First-principles data

Compound & Space group & Functional & Result \\
\hline
As5 Sn2 & C2/m & r2SCAN & theoretical band-gap energy 0.29 eV \\
La4 N2 O1 & R-3m & vdW-DF3-opt2 & volume per atom 20.7 Å³/atom \\
La2 Lu1 O10 S4 Ti4 Y1 & Amm2 & r2SCAN & shear elastic modulus 63 GPa; tensile modulus 163 GPa \\
O5 V1 W1 & P-1 & r²SCAN+U & calculated density 6.77 g/cm3; decomposition energy ΔE_d (compound minus competing phases) 25 meV/atom \\
H3 O3 Sc1 Y2 & Imm2 & r2SCAN & net magnetic moment μ 0.00 μ_B/atom \\
Sc10O6Se9 & C2/m & r²SCAN+rVV10 & bulk elastic modulus 95 GPa \\
AlPS4 (aluminum thiophosphate) & P-42c & r²SCAN+rVV10 & net magnetic moment μ 0.00 μ_B/atom \\
PtP2 (platinum diphosphide) & R-3m & r²SCAN+D4 & net magnetic moment μ 0.00 μ_B/atom \\